Simulation summary

crystal	symmetry	case	method	remark	result
4H-CSi	-	(V_Si–Al_Si) defect complex, on the hexagonal site of Si and the quasi-cubic site of Si, net spin 3 μB at charge -2 and 2 μB at charge -3	HISS	the spin is unsure; the pair isn't bound at some charges; such values missed their lab check	vertical transition energy for radiative electron capture, initial charge state -2 0.19 eV; vertical defect-to-conduction-band transition energy, initial charge -3 1.02 eV; vertical emission energy for radiative capture of a hole by the defect in charge state -3 2.66 eV; Franck-Condon photoionization energy for hole release from charge -2 3.49 eV
monoclinic HfO2	P21/c	(O_i–H_i) defect complex, net spin 1 μB at charge +2 and 0 μB at charge +1, in a metastable form at charge +1	HISS	the pair isn't bound at some charges; one charge is only metastable; such values missed their lab check	vertical transition energy for radiative electron capture, initial charge state +2 3.52 eV
diamond cubic Si	-	(Cl_i–As_Si) defect complex, net spin 1 μB at charge +1 and 0 μB at charge 0, in a metastable form at charge +1	DFT-HSE06	it has rearranged away from the named sites; one charge is never the lowest (negative U); such energies were too low in their lab check	vertical transition energy for radiative electron capture, initial charge state +1 0.66 eV; Franck-Condon photoionization energy for hole release from charge +1 0.48 eV
β-Ga2O3	C2/m	(V_O–Li_Ga) defect complex, on the Ga site with 4 O neighbours at a mean 1.84 Å and the O site with 3 Ga neighbours at a mean 1.91 Å, net spin 1 μB at charge +1 and 0 μB at charge 0	DFT-HSE06	such energies were too low in their lab check	vertical transition energy for radiative electron capture, initial charge state +1 1.86 eV
hexagonal La2O3	P-3m1	Ge on La's site, net spin 1 μB at charge 0 and 0 μB at charge -1, in a metastable form at charge -1	DFT-HSE06	one charge is never the lowest (negative U); the host also self-traps holes; such energies were too low in their lab check	vertical emission energy for radiative capture of a hole by the defect in charge state -1 1.14 eV; Franck-Condon photoionization energy for hole release from charge 0 4.62 eV
monoclinic O2Zr	P21/c	point defect Se_O, on the O site with 3 Zr neighbours at a mean 2.09 Å, net spin 0 μB at charge +2 and 1 μB at charge +1, in a metastable form at charge +2	DFT-HSE06	it has rearranged away from the named sites; one charge is never the lowest (negative U); the host also self-traps holes; such energies were too low in their lab check	vertical emission energy for radiative capture of a hole by the defect in charge state +1 0.77 eV; Franck-Condon photoionization energy for hole release from charge +2 4.67 eV
hexagonal BN	-	point defect V_N, net spin 1 μB at charge 0 and 0 μB at charge -1	DFT-r2SCAN	such energies were too low in their lab check	vertical transition energy for radiative electron capture, initial charge state 0 0.45 eV; vertical defect-to-conduction-band transition energy, initial charge -1 1.79 eV; vertical emission energy for radiative capture of a hole by the defect in charge state -1 3.00 eV; Franck-Condon photoionization energy for hole release from charge 0 4.33 eV
alpha-Al2O3	R-3c	Bi on Al's site, net spin 0 μB at charge +2 and 1 μB at charge +1	DD-r²SCAN	such values missed their lab check	vertical transition energy for radiative electron capture, initial charge state +2 4.87 eV; vertical defect-to-conduction-band transition energy, initial charge +1 8.09 eV; vertical emission energy for radiative capture of a hole by the defect in charge state +1 2.06 eV; Franck-Condon photoionization energy for hole release from charge +2 5.28 eV
wurtzite GaN	-	(F_i–Li_Ga) defect complex, net spin 0 μB at charge +1 and 1 μB at charge 0	DFT-r2SCAN	the same atoms are lower as another defect; the spin is unsure; may be a broken-symmetry spin state; one charge would lose its carrier to a band; such energies were too low in their lab check	vertical transition energy for radiative electron capture, initial charge state +1 1.93 eV; Franck-Condon photoionization energy for hole release from charge +1 0.43 eV